Task: estimate the r²SCAN result for trigonal Y9Hf10N20 (yttrium hafnium nitride) [#164] (substrate: Si(111)).
Answer: epitaxial strain on Si(111) (best simple match) 15.0 %, ε_misfit on Si(111) (best match with symmetry retained) 0.4 %, epitaxial strain on Si(111) (best simple symmetry-preserving lattice match) 15.0 % and minimal coincident interface area (MCIA) with Si(111) at 2% tolerance 39 Å²

Task: estimate the r²SCAN result for tetragonal As4BeGe2Zn [#112].
Answer: average volume per atom 21.2 Å3/atom